First-principles data

rocksalt LaS by LDA => D(E) averaged from about 0.2 eV below to about 0.2 eV above E_F 0.549 states/eV per atom, Fermi velocity averaged over the Fermi surface 7.186 10⁵ m/s
C54 TiSi2 (space group Fddd), (001) surface, 10.7 Å film by PBE => D(E) averaged from about 0.2 eV below to about 0.2 eV above E_F 0.613 states/eV per atom